[a collision-limit estimate on PBE0-D3(BJ)] gas-phase reaction TeCl(OtBu) → TeCl + OtBu (remark: not checked against measurements; spin-orbit coupling is treated only roughly): log10 of the upper-bound first-order rate constant (s⁻¹) in the high-pressure limit at 200 °C = -5.4, log10 of the upper-bound first-order rate constant (s⁻¹) in the high-pressure limit at 300 °C = -1.2, log10 of the upper-bound first-order rate constant (s⁻¹) in the high-pressure limit at 400 °C = 1.7
[rev-vdW-DF2] solid Co(C5Me5)(cod), molecular solid, space group: P21/c, formula units per primitive cell: 4: mass density = 1.345 g/cc, lattice parameter along the unique axis = 9.123 Å